[rev-vdW-DF2//r2SCAN+rVV10] otherwise clean Ge(001)-2×1 with an in-plane strain of +1.5%, reaction SiH2* → SiH* + H* (decomposition of an adsorbed fragment; the group's H moves to a surface Ge atom that is two bonds from its site) bridging the two atoms of one dimer (Ge and Ge), A = 2.64 nm² per surface cell (remark: r2SCAN+rVV10 missed its lab check on barriers): activation barrier = 1.20 eV, reverse barrier = 0.96 eV